Simulation summary

(110)-oriented tetragonal CdZn₂O₃ surface [I4/mmm, tetragonal], 6.7 Å slab by DFT (PBEsol) => ionisation energy 4.99 eV
(112̄0)-oriented rhombohedral PdPbF₆ surface [R3̄m, rhombohedral], 11.0 Å slab by HSE12s => ionisation energy 10.44 eV
NiS2 [P21/c], sheet, 4 layers by vdW-DF3-opt2 => ionisation energy 5.06 eV
(112̄0)-oriented trigonal RbGeVCl₆ surface [P312, trigonal], 13.0 Å slab by DFT (LDA) => ionisation energy 4.95 eV
(100)-oriented orthorhombic Sn₃O₄ surface [Pbam, orthorhombic], 18.2 Å slab by DFT (PBEsol) => ionisation energy 5.26 eV
hexagonal NiCl₂ [P6₃mc, hexagonal], atomically thin sheet, 1L nanosheet by hybrid DFT (HSE06) => ionisation energy 8.07 eV
ZrTiO4 [P-421m], (100) surface, 7.1 Å film by DFT (PBEsol) => ionisation energy 7.51 eV
(112̄0)-oriented trigonal K₂AgCoH₆ surface [P3̄m1, trigonal], 8.4 Å slab by HLE17 => ionisation energy 4.99 eV
(100)-oriented tetragonal AlZrTaO₆ surface [P4₂nm, tetragonal], 4.7 Å slab by MS0 => ionisation energy 7.84 eV
Mg2HfO4 [C2/m], (100) surface, 21.1 Å film by DFT (LDA) => ionisation energy 6.45 eV
(010)-oriented monoclinic ScPb₂BiO₆ surface [P2₁/c, monoclinic], 5.8 Å slab by hybrid DFT (HSE06) => ionisation energy 5.87 eV
HfO₂, (110) thin film, thickness ≈ 11 Å, S substituted for the outermost O by hybrid DFT (HSE06) => ionisation energy 4.08 eV
K2PdF3Br [Amm2], (010) surface, 14.8 Å film by DFT (PBEsol) => ionisation energy 4.59 eV
MgSnSi₂O₆, neutral point defect Mg_Si in a sheet, simulation box of 30 atoms by DFT (LDA) (remark: doubtful) => ionisation energy 4.60 eV
(010)-oriented monoclinic Pb₃Zn₂S₂Te₃ surface [Cm, monoclinic], 4.1 Å slab by DFT (PBEsol) => ionisation energy 5.21 eV
(010)-oriented orthorhombic GeS₂ surface [Fdd2, orthorhombic], 9.4 Å slab by optB88-vdW => ionisation energy 6.38 eV